First-principles data

## orthorhombic NbLu3O7 (Pnma)
MACE-MPA-0 (machine-learned potential) results
remark: without LO-TO splitting
top optical phonon: 886 cm-1

## As2Se3, sheet, +1.2% biaxial strain in its plane
MACE-MPA-0 (machine-learned potential) results
remark: without LO-TO splitting
top optical phonon: 254 cm-1

## cubic TlSc3O (Pm-3m)
MACE-MPA-0 (machine-learned potential) results
remark: without LO-TO splitting
top optical phonon: 350 cm-1

## triclinic C22H24O4 (P-1)
r²SCAN+D3(BJ) results
remark: without LO-TO splitting
top optical phonon: 3220 cm-1

## tetragonal SnMg2SiN4 (I-4), under biaxial strain of -4.5% in the (001) plane
GGA-PBEsol results
remark: without LO-TO splitting
top optical phonon: 793 cm-1

## monoclinic Ir4Hf8As3P (Cm)
PET-OMat-S (machine-learned potential) results
remark: without LO-TO splitting
top optical phonon: 296 cm-1

## K2CaI4 (I4/mmm)
GGA-PBEsol results
remark: without LO-TO splitting
top optical phonon: 201 cm-1

## orthorhombic C8H6I2N2 (Pca21)
PET-MAD-S 1.6+D3(BJ) (machine-learned potential) results
remark: without LO-TO splitting
top optical phonon: 3485 cm-1

## Y3TiO (Pm-3m)
SevenNet-l3i5 (machine-learned potential) results
remark: without LO-TO splitting
top optical phonon: 297 cm-1

## orthorhombic Au3AsO6 (Cmmm)
SevenNet-l3i5 (machine-learned potential) results
remark: without LO-TO splitting
top optical phonon: 579 cm-1

## tetragonal AuSrSeF (P4/nmm)
PET-MAD-S 1.6 (machine-learned potential) results
remark: without LO-TO splitting
top optical phonon: 281 cm-1

## CuPTe3 (P42/mnm)
MACE-MPA-0 (machine-learned potential) results
remark: without LO-TO splitting
top optical phonon: 304 cm-1

## C8H8BrNO2 (P21), at 4 GPa
MACE-MPA-0+D3(BJ) (machine-learned potential) results
remark: without LO-TO splitting
top optical phonon: 3484 cm-1

## tetragonal AlIrTcTa (P42/mmc)
PET-OMAD-S (machine-learned potential) results
remark: without LO-TO splitting
top optical phonon: 342 cm-1

## trigonal Zr3CN2 (P-3m1)
PET-OMat-S (machine-learned potential) results
remark: without LO-TO splitting
top optical phonon: 664 cm-1

## TaNb2WC4 (R3m)
PET-OMAD-S (machine-learned potential) results
remark: without LO-TO splitting
top optical phonon: 696 cm-1

## AlB5N4P2 (P-6m2)
rVV10 results
remark: without LO-TO splitting
top optical phonon: 1194 cm-1

## monoclinic Be3Cd3Se2Te4 (Cm)
MACE-MPA-0 (machine-learned potential) results
remark: without LO-TO splitting
top optical phonon: 475 cm-1

## K2BaCd2Te4 (C2/m)
MACE-MPA-0+D3(BJ) (machine-learned potential) results
remark: without LO-TO splitting
top optical phonon: 152 cm-1

## trigonal Mn4S3Se (P3m1)
SevenNet-l3i5 (machine-learned potential) results
remark: without LO-TO splitting
top optical phonon: 279 cm-1

## monoclinic Au6PdTi (C2/m)
SevenNet-0 (machine-learned potential) results
remark: without LO-TO splitting
top optical phonon: 145 cm-1

## tetragonal Ru2NdAsP (I4mm)
GGA-PBEsol results
remark: doubtful: the cell isn't fully relaxed; without LO-TO splitting
top optical phonon: 361 cm-1

## trigonal AlGaAsSb (P3m1)
GGA-PBEsol results
remark: without LO-TO splitting
top optical phonon: 353 cm-1

## rhombohedral Au4BaSb2 (R-3m)
PET-MAD-S 1.6 (machine-learned potential) results
remark: without LO-TO splitting
top optical phonon: 128 cm-1